Computed values

* amorphous In-Zn oxide (In:Zn = 1:2), O atom (of a hydroxyl; neighbours Zn at 1.92 Å (which has 4 O), Zn at 2.04 Å (4 O), In at 2.35 Å (6 O); H at 1.000 Å; 1.0 Å from the defect) at interstitial H (charge -1; as a hydroxyl; nearest metals Zn at 2.3 Å, Zn at 2.4 Å, In at 2.8 Å, Zn at 3.0 Å and In at 3.0 Å): HSE06 on r2SCAN geometries (remark: such values missed their lab check; a learned potential made the glass; it may ionize in a larger cell; metals trap two of the electrons, and in HSE06 such forms are almost never as stable as charge +1) ¹⁷O quadrupolar coupling constant C_Q -3.98 MHz, electric-field-gradient (EFG) asymmetry η 0.36
* amorphous phase of In-Ga-Zn-O with 5:1:3 cation stoichiometry, O atom (bonded to 2 In and 1 Ga at 1.83 to 2.18 Å), pristine structure from quench run 5: r2SCAN with semicore states (remark: such values missed their lab check; a learned potential made the glass) ¹⁷O quadrupolar coupling constant C_Q 5.37 MHz